Calculated properties

[HSE06] Mg2BaSe3 (011) in Immm, terminated by half a layer of Ba over Se, from the bulk band edges: EA = 1.92 eV
[HSE06] Ca3TeO6 (calcium orthotellurate) in P21/c, (010) surface plane, terminated by O over O and CaO, from the bulk band edges: EA = 2.30 eV
[r2SCAN] TiPr2O5 (001) in Pnma, terminated by O over Pr, from the bulk band edges (remark: 4f levels left out): EA = 1.63 eV
[HSE06] Y2Ge2O7 (yttrium pyrogermanate) in P43212, (100) surface plane, terminated by O (out of YGeO2) over half a layer of O, half a layer of O, YGeO (out of YGeO2) and Y, from the bulk band edges: EA = 2.92 eV
[HSE06] Na2SnO3 (sodium stannate) in C2/c, (13-3) surface plane, terminated by O over Na2SnO, from the bulk band edges: EA = 2.04 eV
[r2SCAN+rVV10] GaIn3Sb4 (110) in I-42m, terminated by InGaSb2 over Sb, from the bulk band edges: EA = 4.57 eV
[r2SCAN] AlCuGeSe4 (110) in I-4, terminated by half a layer of AlSe2 over Se, from the bulk band edges: EA = 4.87 eV
[r2SCAN+U] NiBa2F6 (001) in I4/mmm, terminated by F over Ba, from the bulk band edges: EA = 1.69 eV